Chevrel phase CdMo6S8 by r²SCAN → redness a* less yellowness b* 8
KPtB (Cmce) by r²SCAN → redness a* less yellowness b* -15
Mo3Sb4Te2S6 (P-6m2), wavelength: 633, thickness: 10 by PBEsol → redness a* less yellowness b* 0.00
HgMo6S8 (R-3) by r²SCAN → redness a* less yellowness b* 4
Li4Zn3Ge (P-4m2), wavelength: 633, thickness: 10 by PBEsol → redness a* less yellowness b* 13
TaNbS4 (P-3m1) by r²SCAN → redness a* less yellowness b* -24
Li7Zn5Ge3 (P3m1) by r²SCAN → redness a* less yellowness b* 2
Li2PdSn2 (I4_1/amd) by r²SCAN → redness a* less yellowness b* 2
YAlC (Cmcm) by r²SCAN → redness a* less yellowness b* -8
Zr7ZnP8 (Fm-3m) by r²SCAN → redness a* less yellowness b* -5
CaMo6S8 (R-3) by r²SCAN → redness a* less yellowness b* -9
Li2Pd2Sn (R-3m) by r²SCAN → redness a* less yellowness b* -12
CuZnGe (F-43m), wavelength: 633, thickness: 10 by PBEsol → redness a* less yellowness b* 13
BaPt2Cd2 (I4/mmm), wavelength: 633, thickness: 10 by PBEsol → redness a* less yellowness b* 0.00